compound	symmetry	method	remark	formation energy per atom [eV/atom]
CdSn₅Se₆	C2/m	vdW-DF-cx	doubtful: it includes the strain energy of another functional's geometry	-0.52
tI16-B₂CO	-	DFT (r2SCAN)	-	-1.00
CBr3F3Si	C2/m	vdW-DF-C09	doubtful: it includes the strain energy of another functional's geometry	-1.32
SnZrSSe₃	Cm	hybrid DFT (HSE06)	doubtful: it includes the strain energy of another functional's geometry	-0.92
TaAsS	Immm	DFT (r2SCAN)	-	-0.73
Ni₇Ta	Fm3̄m	DFT (r2SCAN)	doubtful: it includes the strain energy of another functional's geometry	-0.09
niobium monosulfide	P6̄m2	hybrid DFT (HSE06)	doubtful: it includes the strain energy of another functional's geometry	-1.04
CuCoRhMo	F4̄3m	DFT (r2SCAN)	not the ground state	0.09